Formula  Symmetry  System  Theory  Isotopically pure lattice thermal conductivity [W/m·K]  Isochoric heat capacity per unit volume [MJ/(m³ K)]  Anharmonic linewidth/frequency (heat-capacity-weighted, %)  Third- to second-order force ratio F3/F2 in percent at classical thermal displacements
Ca3Al2Ge3O12  Ia-3d  calculated at 600 K  r2SCAN meta-GGA  5.3  3.39  2.7  20